At the mBEEF level, Ti4GaSiC2 (P-6m2, No. 187) shows a calculated energy band gap of 0.00 eV.